Compound; Symmetry; Theory; Valley splitting at the valence band maximum (HSE06) [meV]; HSE06+SOC band gap indirectness (E_dir − Eg) [eV]
zinc-blende indium arsenide; -; HSE06 with spin-orbit coupling; 0.000; 0.00
Ga4SbAs3; P-43m, no. 215; HSE06 with spin-orbit coupling; 0.000; 0.00